Calculated properties

Hf5Te4 (I4/m)
functional: MS1
near-Fermi-level density of states (DOS, window half-width ≈ 0.4 eV): 0.534 states/eV per atom